Formula	Space group	Case	Theory	E_mix [meV per atom]	Regular-solution coefficient of the mixing energy [eV per shared site]	Theoretical density [g/cm^3]	Volume in excess of the Vegard's law prediction [%]
CuSc0.367Ga0.633O2	R-3m	randomly substituted solid solution	r2SCAN	25.8	0.445	5.61	0.1
MgTe0.979O0.021	P63mc	randomly substituted solid solution	r²SCAN+rVV10	17.8	1.740	3.80	-0.3
CdGe0.125Si0.875P2	I-42d	randomly substituted solid solution	r2SCAN	0.5	0.018	4.04	0.0
Sc0.25Mn0.75S	Fm-3m	random alloy	r2SCAN	24.5	0.262	4.03	0.2